Relaxed structures from a DFT study of O on P's site at the P core of the Lomer edge dislocation in GaP (F-43m)

They can include metastable forms and reference structures, such as a clean host or a free molecule. Learned potentials proposed many of the starting structures, and made any amorphous part.

The defect in the dipole's cell (Ga280OP279, charge +1), relaxed in r2SCAN:
560
Lattice="19.1433 -19.3605 -1.9294 19.1434 19.3605 1.9258 0 0 15.4207" pbc="T T T"
Ga 19.209 -17.285 -0.002
P 21.213 -15.91 -0.003
P 17.411 -15.843 -0.002
Ga 19.655 -11.772 -0.003
Ga 23.489 -11.806 -0.004
Ga 15.905 -11.678 -0.002
Ga 12.145 -11.518 -0.002
P 25.485 -10.458 -0.006
P 21.588 -10.39 -0.004
P 10.208 -10.266 -0.001
P 14.074 -10.27 -0.002
P 17.815 -10.344 -0.002
Ga 8.298 -6.42 -0.001
Ga 12.115 -6.42 -0.002
Ga 15.859 -6.318 -0.002
Ga 19.566 -6.231 -0.003
Ga 23.404 -6.226 -0.007
Ga 27.298 -6.178 -0.024
Ga 31.328 -6.1 0.028
P 10.207 -5.161 -0.001
P 6.465 -5.027 -0.001
P 13.948 -5.027 -0.002
P 17.64 -4.843 -0.002
P 21.437 -4.832 -0.003
P 25.302 -4.783 -0.009
P 29.278 -4.687 -0.03
Ga 9.002 -1.191 -0.002
Ga 11.421 -1.19 -0.002
Ga 5.348 -0.789 -0.001
Ga 15.079 -0.787 -0.003
Ga 1.513 -0.708 -0.004
Ga 18.923 -0.712 -0.005
Ga 22.795 -0.668 -0.012
Ga 26.73 -0.57 -0.041
Ga 35.958 -0.636 -0.016
P 33.315 -4.657 0.055
Ga 32.124 -0.594 0.193
P 18.845 -18.626 1.931
Ga 17.6 -14.496 1.932
Ga 21.409 -14.547 1.928
P 23.414 -13.198 1.926
P 19.555 -13.135 1.928
P 15.838 -13.002 1.928
Ga 10.207 -8.974 1.927
Ga 14.061 -8.977 1.927
Ga 17.811 -9.006 1.926
Ga 21.579 -9.006 1.926
Ga 25.457 -9.039 1.925
Ga 29.339 -9.032 1.925
P 8.275 -7.711 1.927
P 12.137 -7.711 1.927
P 15.937 -7.632 1.927
P 19.673 -7.597 1.926
P 23.507 -7.62 1.925
P 27.388 -7.576 1.925
Ga 10.21 -3.882 1.927
Ga 6.589 -3.72 1.927
Ga 13.831 -3.72 1.926
Ga 28.696 -3.561 1.925
Ga 17.438 -3.488 1.926
Ga 21.225 -3.462 1.925
Ga 25.069 -3.408 1.925
Ga 33.543 -3.124 1.925
P 8.457 -2.427 1.926
P 11.963 -2.428 1.927
P 4.939 -2.125 1.927
P 15.481 -2.124 1.926
P 19.249 -2.062 1.926
P 23.067 -2.028 1.925
P 35.671 -1.973 1.924
P 26.968 -1.924 1.925
O 32.293 -1.538 1.927
Ga 7.877 1.838 1.927
Ga 12.552 1.838 1.926
Ga 3.912 2.02 1.927
Ga 16.52 2.019 1.926
Ga 20.375 2.063 1.925
Ga 24.163 2.12 1.925
Ga 34.592 2.162 1.924
Ga 27.71 2.544 1.924
Ga 31.014 2.571 1.924
P 10.213 2.994 1.926
P 6.008 3.338 1.926
P 14.42 3.34 1.926
P 18.365 3.448 1.926
P 22.184 3.492 1.925
P 25.768 3.749 1.925
P 32.958 3.764 1.924
P 29.353 4.099 1.925
Ga 8.268 7.421 1.926
Ga 12.148 7.427 1.927
Ga 16.064 7.568 1.926
Ga 19.898 7.597 1.926
Ga 23.653 7.684 1.925
Ga 27.416 7.838 1.925
P 10.205 8.894 1.926
P 14.065 8.922 1.926
P 17.961 8.988 1.928
P 21.741 9.022 1.925
P 25.487 9.088 1.925
Ga 23.694 13.045 1.925
Ga 19.974 13.142 1.926
P 18.102 14.549 1.929
P 21.911 14.521 1.926
Ga 16.091 13.214 1.956
Ga 32.122 -0.594 3.659
Ga 31.328 -6.1 3.822
P 33.315 -4.658 3.795
P 34.139 0.822 3.837
P 28.253 1.238 3.828
P 30.514 1.2 3.793
Ga 29.355 5.348 3.85
Ga 19.201 -17.288 3.863
P 17.391 -15.862 3.856
P 21.207 -15.912 3.856
Ga 19.654 -11.773 3.857
Ga 23.488 -11.807 3.855
Ga 15.904 -11.678 3.856
Ga 12.144 -11.521 3.854
P 25.484 -10.458 3.856
P 21.587 -10.391 3.855
P 10.207 -10.267 3.855
P 14.072 -10.271 3.855
P 17.814 -10.344 3.855
Ga 8.298 -6.421 3.856
Ga 12.115 -6.42 3.855
Ga 15.858 -6.318 3.855
Ga 19.566 -6.231 3.854
Ga 23.404 -6.226 3.858
Ga 27.298 -6.178 3.874
P 10.207 -5.162 3.855
P 6.465 -5.027 3.855
P 13.947 -5.027 3.855
P 17.639 -4.843 3.854
P 21.437 -4.832 3.854
P 25.301 -4.783 3.858
P 29.278 -4.687 3.879
Ga 9.003 -1.19 3.854
Ga 11.421 -1.189 3.855
Ga 5.348 -0.788 3.856
Ga 15.079 -0.787 3.855
Ga 1.513 -0.708 3.859
Ga 18.923 -0.712 3.856
Ga 22.795 -0.669 3.863
Ga 26.731 -0.57 3.891
Ga 35.958 -0.636 3.864
P 7.442 0.522 3.855
P 12.984 0.522 3.854
P 3.55 0.675 3.856
P 16.881 0.673 3.854
P 20.748 0.716 3.854
P 24.628 0.781 3.855
Ga 10.212 4.459 3.855
Ga 6.161 4.72 3.855
Ga 14.262 4.723 3.854
Ga 18.156 4.815 3.854
Ga 21.969 4.855 3.854
Ga 25.662 5.078 3.851
Ga 33.047 5.084 3.853
P 8.253 5.979 3.855
P 12.168 5.983 3.854
P 16.148 6.171 3.854
P 20.01 6.227 3.853
P 23.726 6.355 3.852
P 27.423 6.553 3.854
P 31.285 6.558 3.851
Ga 14.078 10.348 3.854
Ga 17.959 10.38 3.854
Ga 21.739 10.362 3.853
Ga 25.496 10.383 3.854
P 23.618 11.729 3.853
P 12.133 11.807 3.854
P 16.021 11.776 3.854
P 19.874 11.775 3.853
Ga 18.334 15.913 3.854
Ga 22.122 15.876 3.854
P 20.315 17.308 3.853
P 31.579 -1.914 5.653
Ga 31.025 2.503 5.749
P 18.807 -18.643 5.781
Ga 17.591 -14.507 5.786
Ga 21.405 -14.548 5.784
P 23.411 -13.198 5.783
P 19.547 -13.14 5.783
P 15.832 -13.009 5.78
Ga 10.207 -8.976 5.783
Ga 14.06 -8.979 5.784
Ga 17.811 -9.005 5.783
Ga 21.581 -9.005 5.783
Ga 25.462 -9.035 5.787
Ga 29.352 -9.019 5.776
P 8.276 -7.712 5.784
P 12.137 -7.712 5.783
P 15.937 -7.633 5.783
P 19.675 -7.597 5.783
P 23.511 -7.62 5.785
P 27.396 -7.575 5.801
Ga 10.209 -3.881 5.782
Ga 6.585 -3.718 5.782
Ga 13.834 -3.718 5.782
Ga 17.45 -3.485 5.781
Ga 21.26 -3.457 5.782
Ga 25.187 -3.379 5.786
Ga 33.496 -3.357 5.777
Ga 29.326 -3.184 5.767
P 8.455 -2.427 5.782
P 11.964 -2.427 5.783
P 4.931 -2.125 5.782
P 15.488 -2.125 5.781
P 19.268 -2.064 5.782
P 23.119 -2.035 5.783
P 35.582 -2.018 5.773
P 27.12 -1.933 5.788
Ga 7.874 1.837 5.783
Ga 12.553 1.838 5.782
Ga 3.907 2.019 5.786
Ga 16.521 2.019 5.782
Ga 20.377 2.063 5.783
Ga 24.163 2.119 5.786
Ga 34.56 2.133 5.793
Ga 27.715 2.538 5.759
P 10.212 2.993 5.783
P 6.005 3.337 5.783
P 14.42 3.34 5.782
P 18.366 3.448 5.782
P 22.185 3.493 5.782
P 25.772 3.745 5.772
P 32.944 3.748 5.772
P 29.379 4.066 5.755
Ga 8.267 7.421 5.783
Ga 12.148 7.427 5.782
Ga 16.064 7.568 5.782
Ga 19.899 7.597 5.78
Ga 23.653 7.682 5.78
Ga 27.416 7.837 5.781
P 10.205 8.894 5.783
P 14.065 8.922 5.782
P 17.961 8.988 5.779
P 21.742 9.021 5.78
P 25.487 9.087 5.782
Ga 23.695 13.044 5.782
Ga 19.975 13.141 5.782
Ga 16.092 13.213 5.752
P 18.103 14.549 5.778
P 21.912 14.52 5.781
Ga 19.184 -17.298 7.708
P 17.373 -15.874 7.708
P 21.195 -15.918 7.708
Ga 19.653 -11.773 7.709
Ga 23.49 -11.804 7.71
Ga 15.9 -11.684 7.709
Ga 12.141 -11.531 7.709
P 25.488 -10.455 7.714
P 21.588 -10.391 7.71
P 10.208 -10.272 7.709
P 14.069 -10.278 7.709
P 17.811 -10.347 7.709
Ga 8.3 -6.419 7.71
Ga 12.117 -6.418 7.709
Ga 15.863 -6.315 7.709
Ga 19.578 -6.226 7.709
Ga 23.432 -6.212 7.709
Ga 27.371 -6.108 7.709
Ga 31.328 -6.1 7.703
P 10.208 -5.16 7.71
P 6.466 -5.026 7.71
P 13.951 -5.026 7.71
P 17.647 -4.843 7.709
P 21.454 -4.83 7.709
P 25.338 -4.771 7.71
P 33.355 -4.75 7.704
P 29.353 -4.629 7.695
Ga 9.001 -1.189 7.71
Ga 11.42 -1.188 7.71
Ga 5.338 -0.789 7.71
Ga 15.083 -0.788 7.709
Ga 1.489 -0.71 7.711
Ga 18.931 -0.713 7.71
Ga 22.81 -0.669 7.711
Ga 35.895 -0.665 7.706
Ga 26.761 -0.575 7.718
Ga 31.937 -0.58 7.656
P 7.436 0.52 7.71
P 12.986 0.521 7.71
P 3.535 0.671 7.71
P 16.886 0.672 7.709
P 20.756 0.715 7.709
P 24.641 0.781 7.71
P 34.061 0.781 7.699
P 28.232 1.275 7.702
P 30.473 1.27 7.7
Ga 10.212 4.46 7.71
Ga 6.159 4.72 7.711
Ga 14.262 4.724 7.71
Ga 18.156 4.816 7.709
Ga 21.969 4.856 7.709
Ga 25.665 5.071 7.702
Ga 33.041 5.073 7.703
Ga 29.363 5.321 7.69
P 8.252 5.98 7.711
P 12.168 5.985 7.71
P 16.149 6.172 7.71
P 20.011 6.229 7.708
P 23.729 6.353 7.705
P 27.433 6.538 7.7
P 31.282 6.548 7.703
Ga 14.075 10.364 7.702
Ga 17.953 10.389 7.699
Ga 21.74 10.361 7.709
Ga 25.498 10.379 7.712
P 23.62 11.727 7.71
P 12.137 11.836 7.696
P 16.017 11.795 7.688
P 19.875 11.775 7.709
Ga 18.294 15.919 7.709
Ga 22.11 15.877 7.709
P 20.295 17.302 7.708
P 18.808 -18.643 9.636
Ga 17.591 -14.507 9.631
Ga 21.406 -14.549 9.633
P 23.411 -13.2 9.634
P 19.548 -13.141 9.634
P 15.833 -13.009 9.638
Ga 10.208 -8.976 9.635
Ga 14.062 -8.978 9.634
Ga 17.815 -9.004 9.635
Ga 21.589 -9 9.635
Ga 25.48 -9.016 9.635
Ga 29.354 -9.014 9.635
P 8.277 -7.712 9.636
P 12.139 -7.711 9.636
P 15.94 -7.633 9.635
P 19.68 -7.596 9.635
P 23.521 -7.613 9.635
P 27.417 -7.546 9.635
Ga 10.21 -3.88 9.637
Ga 6.584 -3.718 9.637
Ga 13.835 -3.717 9.637
Ga 17.454 -3.485 9.636
Ga 21.268 -3.455 9.636
Ga 25.204 -3.37 9.635
Ga 33.494 -3.357 9.635
Ga 29.358 -3.206 9.635
P 8.455 -2.427 9.637
P 11.964 -2.427 9.637
P 4.93 -2.126 9.638
P 15.49 -2.126 9.636
P 19.272 -2.065 9.636
P 23.127 -2.034 9.636
P 35.575 -2.025 9.635
P 27.14 -1.933 9.635
P 31.564 -1.918 9.635
Ga 7.87 1.837 9.637
Ga 12.554 1.839 9.637
Ga 3.899 2.017 9.638
Ga 16.522 2.019 9.636
Ga 20.377 2.063 9.636
Ga 24.161 2.118 9.636
Ga 34.535 2.111 9.634
Ga 31.009 2.548 9.635
Ga 27.702 2.556 9.635
P 10.212 2.994 9.637
P 6 3.336 9.638
P 14.421 3.341 9.637
P 18.365 3.449 9.637
P 22.183 3.495 9.637
P 25.76 3.754 9.635
P 32.945 3.754 9.635
P 29.358 4.093 9.635
Ga 8.272 7.426 9.637
Ga 12.15 7.433 9.635
Ga 16.063 7.574 9.634
Ga 19.897 7.601 9.633
Ga 23.657 7.678 9.635
Ga 27.426 7.818 9.635
P 10.21 8.902 9.636
P 14.065 8.931 9.633
P 17.96 8.995 9.63
P 21.746 9.019 9.635
P 25.496 9.075 9.636
Ga 23.696 13.046 9.636
Ga 19.977 13.143 9.636
Ga 16.117 13.171 9.633
P 18.103 14.543 9.635
P 21.913 14.52 9.636
Ga 19.201 -17.288 11.554
P 17.391 -15.862 11.561
P 21.207 -15.912 11.56
Ga 19.656 -11.772 11.559
Ga 23.492 -11.804 11.559
Ga 15.905 -11.678 11.561
Ga 12.144 -11.52 11.564
P 25.489 -10.455 11.556
P 21.59 -10.39 11.559
P 10.208 -10.267 11.564
P 14.073 -10.271 11.562
P 17.816 -10.344 11.562
Ga 8.3 -6.42 11.564
Ga 12.117 -6.42 11.563
Ga 15.863 -6.316 11.563
Ga 19.578 -6.227 11.562
Ga 23.432 -6.212 11.561
Ga 27.371 -6.108 11.561
Ga 31.328 -6.1 11.567
P 10.208 -5.161 11.564
P 6.466 -5.027 11.564
P 13.951 -5.027 11.564
P 17.647 -4.843 11.563
P 21.454 -4.831 11.562
P 25.337 -4.771 11.56
P 33.355 -4.75 11.566
P 29.353 -4.629 11.575
Ga 9.001 -1.189 11.564
Ga 11.42 -1.188 11.565
Ga 5.338 -0.789 11.565
Ga 15.083 -0.788 11.564
Ga 1.489 -0.71 11.564
Ga 18.931 -0.713 11.563
Ga 22.81 -0.67 11.561
Ga 35.895 -0.664 11.563
Ga 26.761 -0.575 11.553
Ga 31.937 -0.58 11.615
P 7.436 0.52 11.565
P 12.986 0.521 11.564
P 3.536 0.671 11.566
P 16.886 0.671 11.563
P 20.756 0.715 11.563
P 24.641 0.781 11.562
P 34.061 0.781 11.57
P 28.232 1.275 11.569
P 30.473 1.27 11.57
Ga 10.213 4.462 11.564
Ga 6.161 4.721 11.564
Ga 14.262 4.727 11.564
Ga 18.155 4.819 11.563
Ga 21.966 4.859 11.563
Ga 25.664 5.072 11.569
Ga 33.041 5.073 11.566
Ga 29.363 5.321 11.58
P 8.255 5.982 11.564
P 12.169 5.989 11.564
P 16.147 6.178 11.564
P 20.007 6.234 11.564
P 23.728 6.353 11.566
P 27.433 6.538 11.571
P 31.282 6.548 11.567
Ga 14.077 10.359 11.564
Ga 17.962 10.377 11.564
Ga 21.742 10.362 11.562
Ga 25.499 10.379 11.56
P 23.622 11.727 11.561
P 12.141 11.825 11.565
P 16.032 11.769 11.564
P 19.877 11.774 11.563
Ga 18.291 15.916 11.564
Ga 22.108 15.878 11.564
P 20.29 17.3 11.564
P 18.846 -18.626 13.486
Ga 17.601 -14.495 13.484
Ga 21.41 -14.547 13.488
P 23.415 -13.197 13.488
P 19.556 -13.134 13.488
P 15.839 -13.002 13.489
Ga 10.207 -8.974 13.491
Ga 14.062 -8.977 13.49
Ga 17.813 -9.005 13.49
Ga 21.582 -9.005 13.487
Ga 25.462 -9.035 13.483
Ga 29.352 -9.019 13.495
P 8.276 -7.711 13.492
P 12.138 -7.711 13.491
P 15.939 -7.632 13.49
P 19.676 -7.597 13.489
P 23.512 -7.62 13.485
P 27.396 -7.575 13.469
Ga 10.209 -3.882 13.492
Ga 6.585 -3.719 13.492
Ga 13.834 -3.719 13.491
Ga 17.451 -3.486 13.49
Ga 21.26 -3.457 13.489
Ga 25.187 -3.379 13.485
Ga 33.495 -3.357 13.493
Ga 29.327 -3.183 13.504
P 8.455 -2.427 13.491
P 11.964 -2.428 13.491
P 4.931 -2.126 13.493
P 15.488 -2.126 13.491
P 19.268 -2.064 13.49
P 23.119 -2.035 13.488
P 35.582 -2.017 13.496
P 27.121 -1.934 13.482
Ga 7.875 1.837 13.491
Ga 12.553 1.839 13.491
Ga 3.908 2.019 13.49
Ga 16.52 2.02 13.49
Ga 20.376 2.064 13.488
Ga 24.162 2.12 13.485
Ga 34.56 2.133 13.475
Ga 27.715 2.538 13.511
Ga 31.025 2.503 13.521
P 10.214 2.994 13.491
P 6.006 3.337 13.491
P 14.42 3.341 13.491
P 18.365 3.449 13.49
P 22.184 3.495 13.49
P 25.772 3.745 13.499
P 32.944 3.748 13.498
P 29.379 4.066 13.515
Ga 8.273 7.426 13.492
Ga 12.15 7.433 13.493
Ga 16.062 7.574 13.494
Ga 19.896 7.601 13.495
Ga 23.653 7.683 13.492
Ga 27.417 7.837 13.489
P 10.21 8.902 13.493
P 14.065 8.931 13.496
P 17.959 8.995 13.499
P 21.742 9.022 13.491
P 25.487 9.087 13.49
Ga 23.696 13.044 13.489
Ga 19.977 13.143 13.491
Ga 16.117 13.171 13.495
P 18.103 14.543 13.493
P 21.914 14.519 13.491
P 31.58 -1.913 13.619
P 7.442 0.522 15.42
P 12.984 0.522 15.418
P 3.55 0.674 15.42
P 16.881 0.673 15.418
P 20.748 0.716 15.417
P 24.628 0.781 15.416
P 34.139 0.822 15.431
P 28.254 1.238 15.441
Ga 10.213 4.46 15.419
Ga 6.162 4.72 15.419
Ga 14.262 4.724 15.419
Ga 18.156 4.816 15.419
Ga 21.969 4.856 15.418
Ga 25.662 5.078 15.42
Ga 33.047 5.084 15.416
Ga 29.355 5.348 15.42
P 8.254 5.98 15.418
P 12.169 5.985 15.419
P 16.148 6.172 15.419
P 20.01 6.228 15.42
P 23.726 6.356 15.419
P 27.423 6.553 15.417
P 31.285 6.558 15.418
Ga 14.074 10.364 15.426
Ga 17.952 10.389 15.43
Ga 21.738 10.363 15.419
Ga 25.495 10.383 15.418
P 23.618 11.729 15.418
P 12.137 11.836 15.433
P 16.016 11.795 15.441
P 19.874 11.776 15.419
Ga 18.294 15.919 15.418
Ga 22.11 15.876 15.418
P 20.295 17.302 15.419
P 30.514 1.199 15.476
